First-principles data

crystal, system, theory, remark, result
Ru(0001) (clean surface), "reaction [C4H9S]* + Ru(tmm)(CO)3 → [C4H9S]Ru(tmm)(CO)2* + CO (Ru(tmm)(CO)3 = tricarbonyl(trimethylenemethane)ruthenium) at a full inhibitor layer of butanethiol (bound by BuSH → C4H9S* + ½ H2; 5.7 per nm²), less one molecule per cell,, 1.57 nm² surface unit cell, gas-phase pressure of 10 Pa", transition-state theory on rev-vdW-DF2//r2SCAN+rVV10, "not checked against measurements; from a constrained structure, not a true saddle; other bonds change too; the true top may be higher; with estimated vibrations", "log10 of the net rate per site in s⁻¹ at 150 °C, ignoring competing reactions -18.5; log10 of the net rate per site in s⁻¹ at 250 °C, ignoring competing reactions -15.2; log10 of the net rate per site in s⁻¹ at 350 °C, ignoring competing reactions -12.9"
amorphous Al2O3 with 7.2 OH per nm², "reaction [C2H2N3]* + Mo(CO)6 → [C2H2N3]Mo(CO)5* + CO at a full inhibitor layer of 1,2,4-triazole (bound by triazole + OH* → C2H2N3* + H2O; 2.7 per nm²), 1.11 nm² cell, gas at 10 Pa", transition-state theory on r2SCAN+rVV10, not checked against measurements; an unconfirmed saddle; one patch of a glass that a learned potential made; the slab has a lower form; with estimated vibrations, "log10 of the net rate per site in s⁻¹ at 150 °C, ignoring competing reactions -11.2; log10 of the net rate per site in s⁻¹ at 250 °C, ignoring competing reactions -9.0; log10 of the net rate per site in s⁻¹ at 350 °C, ignoring competing reactions -7.5"
Mo(110) (clean surface), "reaction AlEt3 → C6H14Al* + H* (by C-H scission; AlEt3 = triethylaluminium) at a full inhibitor layer of butanethiol (bound by BuSH → C4H9S* + ½ H2; 5.9 per nm²), less one molecule per cell,, 1.54 nm² surface unit cell, gas-phase pressure of 10 Pa", transition-state theory on rev-vdW-DF2//r2SCAN+rVV10, "not checked against measurements; an unconfirmed saddle; assumes that the H is carried off; the inhibitors move aside, over an unknown barrier; the top may be a constrained point on the way into the layer; with estimated vibrations", "log10 of the net rate per site in s⁻¹ at 150 °C, ignoring competing reactions -17.4; log10 of the net rate per site in s⁻¹ at 250 °C, ignoring competing reactions -14.6; log10 of the net rate per site in s⁻¹ at 350 °C, ignoring competing reactions -12.7"
amorphous SiO2 with 4.1 OH per nm², "reaction O-[C3H9Si]* + InCp → O-In* + [C3H9Si]C5H5 (InCp = (cyclopentadienyl)indium) at a full inhibitor layer of (dimethylamino)trimethylsilane (bound by SiMe3(NMe2) + H* → SiC3H9* + C2H7N; 2.8 per nm²), less one molecule per cell,, 1.45 nm² cell, gas at 10 Pa", transition-state theory on r2SCAN+rVV10, not checked against measurements; one patch of a glass that a learned potential made; the slab has a lower form; with estimated vibrations, "log10 of the net rate per site in s⁻¹ at 150 °C, ignoring competing reactions -23.9; log10 of the net rate per site in s⁻¹ at 250 °C, ignoring competing reactions -19.2; log10 of the net rate per site in s⁻¹ at 350 °C, ignoring competing reactions -16.0"
amorphous Si3N4 with 4.3 NH2 and 4.3 NH per nm², "reaction N-H* + HfCp(NMe2)3 → N-Hf(C5H5)(NMe2)2* + HNMe2 (HfCp(NMe2)3 = (cyclopentadienyl)tris(dimethylamido)hafnium) at a full inhibitor layer of hexafluoroacetylacetone (enol) (bound by Hhfac + NH2* → C5HO2F6* + NH3; 1.7 per nm²), less one molecule per cell,, 1.16 nm² cell, gas at 10 Pa", transition-state theory on HSE06-D3(BJ)//r2SCAN+rVV10, not checked against measurements; its edge-sharing tetrahedra may be unusually reactive; one patch of a glass that a learned potential made; the slab has a lower form; with estimated vibrations, "log10 of the net rate per site in s⁻¹ at 150 °C, ignoring competing reactions 1.3; log10 of the net rate per site in s⁻¹ at 250 °C, ignoring competing reactions 0.2; log10 of the net rate per site in s⁻¹ at 350 °C, ignoring competing reactions -0.4"
Cu(111) (clean surface), "reaction [C4H10O3P]* + Ru(dmbd)(CO)3 → [C4H10O3P]Ru(dmbd)(CO)2* + CO (Ru(dmbd)(CO)3 = tricarbonyl(2,3-dimethylbutadiene)ruthenium) at a full inhibitor layer of butylphosphonic acid (bound by BuPO3H2 → PC4H10O3* + ½ H2; 5.4 per nm²), 1.48 nm² surface unit cell, gas-phase pressure of 10 Pa", transition-state theory on r2SCAN+rVV10, "not checked against measurements; from a constrained structure, not a true saddle; the final products' energy is unknown; with estimated vibrations", "log10 of the net rate per site in s⁻¹ at 150 °C, ignoring competing reactions -69.5; log10 of the net rate per site in s⁻¹ at 250 °C, ignoring competing reactions -56.9; log10 of the net rate per site in s⁻¹ at 350 °C, ignoring competing reactions -48.3"
(0001) face of 4H-SiC with a single hydrogen atom on every outermost silicon, "reaction Si-H* + SiMe3(NMe2) → Si-NMe2* + SiHMe3 (SiMe3(NMe2) = (dimethylamino)trimethylsilane), 0.98 nm² surface unit cell, gas-phase pressure of 10 Pa", transition-state theory on optB88-vdW//r2SCAN+rVV10, r2SCAN+rVV10 missed its lab check on sticking probabilities; on the hexagonally stacked one of this polytype's two terraces; with estimated vibrations, "log10 of the net rate per site in s⁻¹ at 150 °C, ignoring competing reactions -38.6; log10 of the net rate per site in s⁻¹ at 250 °C, ignoring competing reactions -31.7; log10 of the net rate per site in s⁻¹ at 350 °C, ignoring competing reactions -27.0; log10 of the net rate per site in s⁻¹ at 450 °C, ignoring competing reactions -23.6"
W(110) (clean surface), "reaction ZrCp(NMe2)3 → C11H22N3Zr* + H* (by C-H scission; ZrCp(NMe2)3 = (cyclopentadienyl)tris(dimethylamido)zirconium) at a full inhibitor layer of aniline (bound by aniline → C6H6N* + ½ H2; 2.0 per nm²), 1.48 nm² surface unit cell, gas-phase pressure of 10 Pa", transition-state theory on optB88-vdW//r2SCAN+rVV10, not checked against measurements; assumes that the H is carried off; its electronic state is in doubt; with estimated vibrations, "log10 of the net rate per site in s⁻¹ at 150 °C, ignoring competing reactions -0.1; log10 of the net rate per site in s⁻¹ at 250 °C, ignoring competing reactions -1.4; log10 of the net rate per site in s⁻¹ at 350 °C, ignoring competing reactions -2.3"
bare Co(0001), "reaction MoO2Cl2 → MoOCl2* + O* at a full inhibitor layer of butanethiol (bound by BuSH → C4H9S* + ½ H2; 6.1 per nm²), 1.47 nm² cell, gas at 10 Pa", transition-state theory on r2SCAN+rVV10, "not checked against measurements; from a constrained structure, not a true saddle; the inhibitors move aside, over an unknown barrier; the product can fall back, so it assumes a further step that takes 1 s; the top may be a constrained point on the way into the layer; with estimated vibrations", "log10 of the net rate per site in s⁻¹ at 250 °C, ignoring competing reactions -18.9; log10 of the net rate per site in s⁻¹ at 400 °C, ignoring competing reactions -14.7; log10 of the net rate per site in s⁻¹ at 550 °C, ignoring competing reactions -13.7"
OH-terminated amorphous HfO2 (6.7 OH nm⁻²), "reaction O-[C6H11]* + MoCl5 → O-MoCl4* + [C6H11]Cl at a full inhibitor layer of 3-hexyne (bound by hexyne + H* → C6H11*; 2.5 per nm²), less one molecule per cell,, 1.19 nm² surface unit cell, gas-phase pressure of 10 Pa", transition-state theory on r2SCAN+rVV10, not checked against measurements; one patch of a glass that a learned potential made; with estimated vibrations, "log10 of the net rate per site in s⁻¹ at 250 °C, ignoring competing reactions -7.2; log10 of the net rate per site in s⁻¹ at 400 °C, ignoring competing reactions -4.6; log10 of the net rate per site in s⁻¹ at 550 °C, ignoring competing reactions -4.1"
OH-terminated amorphous TiO2 (4.1 OH nm⁻²), "reaction O-H* + Hf(MeCp)2Me2 → O-Hf(MeCp)Me2* + MeCpH (Hf(MeCp)2Me2 = dimethylbis(methylcyclopentadienyl)hafnium), 1.46 nm² surface unit cell, gas-phase pressure of 10 Pa", transition-state theory on r2SCAN+rVV10, this method missed its lab check on sticking probabilities; an upper limit; one patch of a glass that a learned potential made; with estimated vibrations, "log10 of the net rate per site in s⁻¹ at 150 °C, ignoring competing reactions -0.4; log10 of the net rate per site in s⁻¹ at 250 °C, ignoring competing reactions -0.8; log10 of the net rate per site in s⁻¹ at 350 °C, ignoring competing reactions -1.1; log10 of the net rate per site in s⁻¹ at 450 °C, ignoring competing reactions -1.3"
amorphous Ta2O5 with 4.7 OH per nm², "reaction O-H* + MoO2Cl2 → O-MoO2Cl* + HCl at a full inhibitor layer of acetic acid (bound by AcOH + OH* → C2H3O2* + H2O; 3.9 per nm²), less one molecule per cell,, 1.27 nm² cell, gas at 10 Pa", transition-state theory on ωB97M-V//r2SCAN+rVV10, "not checked against measurements; from a constrained structure, not a true saddle; one patch of a glass that a learned potential made; other bonds change too; the slab has a lower form; with estimated vibrations", "log10 of the net rate per site in s⁻¹ at 250 °C, ignoring competing reactions -0.6; log10 of the net rate per site in s⁻¹ at 400 °C, ignoring competing reactions 1.1; log10 of the net rate per site in s⁻¹ at 550 °C, ignoring competing reactions 0.7"